Calculated properties

1. monoclinic Bi₃SbSeTe₅ (Cm), ultrathin sheet, thickness of 2 layers: r2SCAN+D3(BJ) (remark: doubtful) electron affinity 4.23 eV
2. trigonal ordered W₀.₅Mo₀.₅S₁.₅Se₀.₅ (P3m1), Nb incorporated on the W sublattice, 1-in-4 replacement: PBE+D3(BJ) substitution energy -0.82 eV